Calculations on Ag14Sn2Te9 (space group P-1, No. 2) with r2SCAN+rVV10 yield a nearest neighbours (Ag–Te) of 2.78 Å, a nearest neighbours (Ag–Ag) of 2.80 Å and a nearest neighbours (Sn–Te) of 2.97 Å.

With r2SCAN, we obtain for Ba2RhPd (space group P21/m, No. 11) a mean Bader basin volume (Ba) of 30.2 Å³, a mean Bader basin volume (Rh) of 32.1 Å³ and a mean Bader basin volume (Pd) of 30.6 Å³.